{"compound": "CrTiCN", "space_group": "R3m", "system": "-2% biaxial strain in the (0001) plane", "method": "DFT-PBEsol", "remark": "not the ground state", "net magnetic moment μ [μB/atom]": 0.21}
{"compound": "B1 neodymium monosulfide", "method": "LDA (VWN)", "net magnetic moment μ [μB/atom]": 1.83}
{"compound": "γ′-trinickel aluminide", "lab value": "saturation moment per atom 0.0563 μB (magnetization measurement)", "method": "LAK", "net magnetic moment μ [μB/atom]": 0.26}
{"compound": "Bi2FeAlO6", "space_group": "R3", "system": "-1.5% uniaxial strain along [0001]", "method": "DFT-PBE", "remark": "not the ground state", "net magnetic moment μ [μB/atom]": 0.50}
{"compound": "MnFeTe2", "space_group": "P-3m1", "method": "DFT-PBEsol", "net magnetic moment μ [μB/atom]": 1.20}
{"compound": "RbFe2S3", "space_group": "Cmcm", "system": "-0.8% uniaxial strain along [100]", "method": "DFT-PBE", "net magnetic moment μ [μB/atom]": 0.15}
{"compound": "EuZnAlP2", "space_group": "P2_1/m", "system": "+1.5% uniaxial strain along [010]", "method": "DFT-PBE", "net magnetic moment μ [μB/atom]": 1.40}
{"compound": "Zr2Fe2NiSi4", "space_group": "Cmce", "method": "DFT-PBE", "net magnetic moment μ [μB/atom]": 0.15}